Calculated properties

Formula	Space group	System	Theory	Remark	Result
Al2O3	-	recoiling O atom, corundum structure, bonded to 4 Al, 190-atom cell at 0 K, kicked about 3° off the line of one of its bonds, towards that neighbour, 3° from pointing at a bonded neighbour, 120° from the c axis, on a line that passes 0.1 Å from the Al atom 1.9 Å ahead, one trajectory after a recoil of 42.8 eV	r²SCAN molecular dynamics	-	ΔE$_{pot}$ at 2.48 fs (relative to the pristine crystal) 6.98 eV; ΔE$_{pot}$ at 4 fs (relative to the pristine crystal) 23.95 eV; ΔE$_{pot}$ at 5.79 fs (relative to the pristine crystal) 23.40 eV; ΔE$_{pot}$ at 8.87 fs (relative to the pristine crystal) 9.05 eV; ΔE$_{pot}$ at 12.83 fs (relative to the pristine crystal) 15.12 eV; ΔE$_{pot}$ at 18.31 fs (relative to the pristine crystal) 13.51 eV
AlN	P6$_3$mc, #186	PKA on the Al sublattice, wurtzite structure, bonded to 4 N, 192-atom cell at 0 K, kicked along [-0.7 1 -0.3 0.12], 50° from pointing at a bonded neighbour, on a line that passes 0.8 Å from the Al atom 3.0 Å ahead, one trajectory after a recoil of 39.1 eV	r²SCAN molecular dynamics	-	ΔE$_{pot}$ at 35.9 fs (relative to the pristine crystal) 25.77 eV; ΔE$_{pot}$ at 55.24 fs (relative to the pristine crystal) 26.83 eV; ΔE$_{pot}$ at 82.25 fs (relative to the pristine crystal) 26.42 eV; ΔE$_{pot}$ at 121.45 fs (relative to the pristine crystal) 24.59 eV; ΔE$_{pot}$ at 182.73 fs (relative to the pristine crystal) 21.87 eV; ΔE$_{pot}$ at 270.38 fs (relative to the pristine crystal) 19.57 eV
HfO$_2$	-	PKA on the O sublattice, monoclinic baddeleyite structure, axes a < b < c, β = 99°, bonded to 4 Hf, 192-atom cell at 0 K, kicked along [0.99 -1 -0.94], 71° from pointing at a bonded neighbour, on a line that passes 0.1 Å from the O atom 3.6 Å ahead, one trajectory after a recoil of 14.3 eV	r²SCAN molecular dynamics	may be off, as a trajectory didn't conserve energy well	ΔE$_{pot}$ at 29.58 fs (relative to the pristine crystal) 10.35 eV; ΔE$_{pot}$ at 42.85 fs (relative to the pristine crystal) 10.63 eV; ΔE$_{pot}$ at 62.94 fs (relative to the pristine crystal) 11.63 eV; ΔE$_{pot}$ at 92.5 fs (relative to the pristine crystal) 9.74 eV; ΔE$_{pot}$ at 141.25 fs (relative to the pristine crystal) 9.78 eV; ΔE$_{pot}$ at 208.75 fs (relative to the pristine crystal) 9.42 eV
Si$_3$N$_4$	-	PKA on the N sublattice, β-phase Si$_3$N$_4$, 20.6 eV primary knock-on atom from a site off the C$_3$ axes, 3-fold coordinated by Si, 182-atom simulation cell at 0 K, launched roughly 3° off [10$\bar{1}$0], 74° from head-on with a bonded neighbour, aimed to miss the N atom 4.2 Å ahead by 0.2 Å, one run	RPBE on r²SCAN geometries	not checked against measurements	maximum potential energy along the trajectory relative to the perfect crystal 16.50 eV
SiO$_2$	-	PKA on the Si sublattice, α-quartz type, PKA coordinated by 4 O, 180-atom supercell, 0 K, recoil direction [-0.76 1 -0.24 0.7], 9° from the direction to a bonded neighbor, impact parameter 0.2 Å with the O atom 1.6 Å ahead, PKA energy 29.7 eV, single trajectory	r2SCAN	not checked against measurements	maximum potential energy along the trajectory relative to the perfect crystal 22.04 eV
SiC	P6$_3$mc, #186	PKA on the C sublattice, polytype 4H, site: one of the inequivalent positions, coordination: 4 Si, cell: 192 atoms at 0 K, recoil direction: [0.59 -1 0.41 -0.04], angle to bonded-neighbor direction: 34°, impact parameter: 0.4 Å to C lying 3.0 Å ahead, recoil energy: 29.7 eV, one run	r²SCAN molecular dynamics	-	ΔE$_{pot}$ at 2.58 fs (relative to the pristine crystal) 4.42 eV; ΔE$_{pot}$ at 3.63 fs (relative to the pristine crystal) 8.41 eV; ΔE$_{pot}$ at 4.73 fs (relative to the pristine crystal) 11.60 eV; ΔE$_{pot}$ at 7.24 fs (relative to the pristine crystal) 9.88 eV; ΔE$_{pot}$ at 10.75 fs (relative to the pristine crystal) 11.71 eV; ΔE$_{pot}$ at 16.13 fs (relative to the pristine crystal) 18.39 eV
GaAs	F$\bar{4}$3m, #216	PKA on the As sublattice, PKA bonded to 4 Ga, 144-atom supercell, T = 0 K, recoil about 3° off [100] and 52° from the direction to a bonded neighbor, impact parameter 1.9 Å with the Ga atom 4.3 Å ahead, single trajectory at a PKA energy of 13.1 eV	HSE06 on r²SCAN geometries	not checked against measurements	maximum potential energy along the trajectory relative to the perfect crystal 11.43 eV
Si	Fd$\bar{3}$m, #227	PKA on the Si sublattice, PKA bonded to 4 Si, 144-atom supercell, T = 0 K, recoil about 3° off [$\bar{1}$$\bar{1}$$\bar{1}$] and 69° from the direction to a bonded neighbor, impact parameter 2.0 Å with the Si atom 4.0 Å ahead, single trajectory at a PKA energy of 10.9 eV	HSE06 on r²SCAN geometries	not checked against measurements	maximum potential energy along the trajectory relative to the perfect crystal 10.12 eV
MgO	Fm$\bar{3}$m, #225	PKA on the Mg sublattice, PKA coordinated by 6 O, 184-atom supercell, 0 K, recoil direction [0.39 -0.47 -1], 32° from the direction to a bonded neighbor, impact parameter 1.1 Å with the O atom 1.8 Å ahead, single trajectory, PKA energy 61.6 eV	HSE06 on r²SCAN geometries	not checked against measurements	maximum potential energy along the trajectory relative to the perfect crystal 44.09 eV
ordered Si$_{0.5}$Ge$_{0.5}$	F$\bar{4}$3m, #216	PKA on the Ge sublattice, PKA coordinated by 4 Si, 144-atom supercell, 0 K, recoil about 3° off [110] and 33° from the direction to a bonded neighbor, impact parameter 0.2 Å with the Ge atom 3.9 Å ahead, single trajectory, PKA energy 27.1 eV	RPBE on r²SCAN geometries	not checked against measurements	maximum potential energy along the trajectory relative to the perfect crystal 19.18 eV
C	Fd$\bar{3}$m, #227	PKA on the C sublattice, PKA bonded to 4 C, 184-atom supercell, T = 0 K, recoil about 3° off [$\bar{1}$$\bar{1}$$\bar{1}$] and 69° from the direction to a bonded neighbor, impact parameter 0.2 Å with the C atom 4.6 Å ahead, single trajectory at a PKA energy of 32.6 eV	r2SCAN	not checked against measurements	maximum potential energy along the trajectory relative to the perfect crystal 27.68 eV
Ge	Fd-3m	recoiling Ge atom, bonded to 4 Ge, 144-atom cell at 0 K, kicked along [0.69 1 -0.38], 54° from pointing at a bonded neighbour, on a line that passes 1.3 Å from the Ge atom 4.5 Å ahead, one trajectory after a recoil of 27.1 eV	RPBE on r²SCAN geometries	not checked against measurements	maximum potential energy along the trajectory relative to the perfect crystal 17.76 eV